zinc-blende GaP, diffusion of the Mg_Ga-V_Ga complex, charge state -4 | RPA+ on r²SCAN's orbitals (remark: The guest and the vacancy have formal charges of one sign, so they may repel, and be kept together only by the definition; In r2SCAN a form with the empty site further from the guest, or the host further rearranged, lies up to 0.3 eV below the lowest compact form; The r2SCAN search in 216 sites also met a path whose top is at only about 1.8 eV; this method missed its lab check) | migration barrier (in all three dimensions) 2.10 eV
GeO2, N migration by the vacancy mechanism, rutile, on O's site, paired with a vacancy of O, charge +1 | HSE06 (remark: this method missed its lab check) | migration barrier (in all three dimensions) 2.63 eV